DFT results

| Compound | Symmetry | Method | Result |
|---|---|---|---|
| Er<sub>3</sub>NiGaS<sub>7</sub> | P6<sub>3</sub> | r2SCAN+rVV10 | mass density 6.05 g/cm³; formation energy ΔE<sub>cp</sub> relative to the most competing phases -1 meV per atom |
| CsAuGeSe3 | C2/m | HSEsol | calculated E<sub>gap</sub> 1.90 eV |